{"compound": "monoclinic disilver carbonate", "system": "+1.5% biaxial strain in (010), no Poisson relaxation", "method": "DFT-r2SCAN", "energy relative to the unstrained cell [meV/atom]": 2.480, "mean in-plane stress, positive in tension [GPa]": 2.012}
{"compound": "Al8HfY3", "space_group": "P3m1", "method": "DFT-r2SCAN", "volume [Å³ per atom]": 19.4}